Task: estimate the r²SCAN+D3(BJ) result for a sheet of Sb2STe2 (R3m) (2 layers) (remark: doubtful: it includes the strain energy of another functional's geometry).
Answer: cleavage energy 0.39 J/m²

Q: What does DFT (LDA) give for a two-dimensional crystal of CoCrS2Br2 (Pmm2) (number of layers: 1)?
A: The work function is 5.81 eV.

Task: estimate the DFT-PBE result for the (110) surface of CoNiCu (I4mm) (7.1 Å film).
Answer: net moment 0.78 μB per atom

Q: What does PBE+D3(BJ) give for a two-dimensional crystal of NbMoSe4 (Cm) (2L)?
A: The work function is 5.50 eV.

Q: What does PET-MAD-S 1.6 (machine-learned potential) give for a Hf2TiN3(010) slab (Immm) (t_film = 6.7 Å)?
A: The surface energy is 1.44 J/m².

Q: What does DFT-PBE give for a FeCu(110) slab (P4/mmm) (t_film = 3.5 Å)?
A: The density of states within about 0.2 eV of the Fermi level is 1.123 states/eV per atom, the spin polarisation near the Fermi level is -75.01 % and the largest spin moment on one atom is 2.925 μB.

Q: What does PET-OMat-S (machine-learned potential) give for the (010) surface of AuAlC2N4 (C2/m) (6.3 Å film)?
A: The surface energy is -0.04 J/m².

Task: estimate the DFT-PBE result for a B1 InN(001) slab (t_film = 13.9 Å) (remark: doubtful: it includes the strain energy of another functional's geometry).
Answer: surface energy 0.67 J/m²